At the DFT (PBEsol) level, MgCdZn2S4 in Cm shows a mean S-site bond distance (CN = 4) of 2.407 Å. At the DFT (PBE) level, HfZr3S8 in C2/m shows a mean S-site bond distance (CN = 4) of 2.714 Å.